We ran r²SCAN-D4//ωB97X-D3(BJ) on dissociative electron ionisation of an isolated GeOF molecule giving neutral GeO, F⁺ and 2 outgoing electrons (remark: not checked against measurements) and found that its thermochemical threshold energy at 0 K is 20.37 eV.
When the gas-phase dissociative electron attachment e⁻ + InMe(tBu) → InMe + tBu⁻ is calculated with CCSD(T)//ωB97X-D3(BJ) (remark: not checked against measurements), the thermochemical threshold energy at 0 K is 0.70 eV.